Calculated properties

surface reaction Ti(CH₃)Cl₃_ad → Ti(CH₃)Cl₂_ad + Cl_ad on Al-terminated Al₃Ti(110) in the presence of 17.1 coadsorbed H per nm², cell cross-section 1.4 nm^2 by rev-vdW-DF2 (remark: the search may have missed a lower arrangement of the layer) -> Ti–Cl distance in the transition state, breaking bond 3.44 Å, ν_imag of the transition state (magnitude, slab frozen) 14 cm-1, net charge on the adsorbate at the saddle point (Bader partitioning) -0.57 e, ZPE correction to the forward barrier -0.01 eV